Calculated properties

| Crystal | Space group | Theory | Remark | Highest phonon wavenumber at q = 0 (without LO–TO splitting) [cm^-1] |
|---|---|---|---|---|
| ordered W0.5Mo0.5N | P-3m1, #164 | MACE-MPA-0 (machine-learned potential) | without LO-TO splitting | 633 |